PET-OMAD-S (machine-learned potential) run on Pt3S2Se2Te2 (C2/m, No. 12), neutral selenium-on-tellurium antisite defect, 27-atom cell, from the pure elements (remark: doubtful: it includes the strain energy of another functional's geometry) finished: defect formation enthalpy ΔHf = -0.1 eV
GGA-PBEsol run on CaPd4Au8 (C2/m, No. 12), neutral gold monovacancy (10-fold site), 26-atom cell, from the pure elements finished: defect formation enthalpy ΔHf = 1.1 eV